V_O defect in the vicinity of the interface between Al2O3 and the Ga-terminated (001) surface of GaAs, 0.1 Å into the amorphous Al2O3 from interface 2, the lower cation-terminated (001) face of GaAs against Al2O3, at a site bonded to 1 Al + 2 Ga by HSE06 hybrid DFT (remark: one site in one model; this method missed its lab check) -> isotropic Ga-69 hyperfine coupling of the atom with the most spin (charge state -1) 3902.1 MHz
Si on Ga's site with added H near the interface of Si3N4 on the polar faces of GaN, 0.8 Å into the GaN from interface 1, the Ga face, (0001), of GaN against Si3N4 by HSE06 hybrid DFT (remark: one site in one model; this method missed its lab check) -> isotropic Ga-69 hyperfine coupling of the atom with the most spin (charge state +1) 3466.9 MHz